Formula  Space group  Theory  Remark  Result
P21/m MoTe2(001) on P42/mnm CrO2(110)  -  r2SCAN+rVV10  -  interfacial work of separation 0.726 J/m2; minimum atom–atom distance between film and substrate 1.99 angstrom; V_CPD -1.29 eV
I4/mmm K2HgO2(001) on Fd-3m Ge(100)  -  r2SCAN+rVV10  -  interfacial work of separation 0.867 J/m2; minimum atom–atom distance between film and substrate 1.83 angstrom; interface dipole potential step ΔV -2.48 eV
2D heterostructure PdSe2/ZrNI  -  HSE06 with r2SCAN's spin-orbit shift  -  calculated bandgap of ZrNI 1.17 eV; calculated bandgap of PdSe2 2.25 eV
interface of AlN with In0.25Ga0.75N grown on GaN(0001)  -  HSE06 + spin-orbit coupling  this method failed a lab check: barrier for holes  valence-band offset (AlN minus In0.25Ga0.75N) -0.764 eV
Ag(111)/GaSe(0001) (P6_3/mmc)  -  r2SCAN+rVV10  this method failed a lab check: work of separation  interfacial work of separation 0.512 J/m2
BaAu2P4(001)/La2O2Se(0001)  -  r2SCAN+rVV10  -  minimum atom–atom distance between film and substrate 1.66 angstrom
Ba2HgIn3  Cm  the RPA on formation and cohesion (on r2SCAN's orbitals)  from fcc In  ΔEf^RPA -0.55 eV/atom
Gd–CdSe(000-1) interface  -  r2SCAN with HSE06 band edges  this method failed a lab check: a barrier's change between two contacts on one III–V crystal; this method failed a lab check: a barrier's change between two nitrides or other such compounds on Si or Ge; 4f levels left out  electron Schottky barrier -0.137 eV; hole Schottky barrier 1.55 eV